formula	symmetry	case	method	mean distance to the nearest neighbour [Å]	shortest distance from F to its first shell of neighbours [Å]	longest distance from F to its first shell of neighbours [Å]
Rb2MgCdF6	Fm-3m	+2.25% biaxial strain in the (001) plane, other dimensions held	r²SCAN	2.245	2.001	2.275